Calculated properties

pristine Mo(110), surface Mo atom (bonded to 10 Mo, and to C and Zn of the adsorbate; 0.2 Å above the adsorbate-free surface's top heavy atom) beside intact adsorbed ZnEt2, coverage 0.89 × 10¹⁴ cm⁻² by r2SCAN+rVV10 (remark: at best metastable, as a reacted form is lower) => smallest bond length d(Mo–Mo) 2.73 Å, maximum Mo–Mo bond length 3.22 Å, Mo–C bond length to the adsorbate 2.37 Å, Mo–Zn bond length to the adsorbate 2.58 Å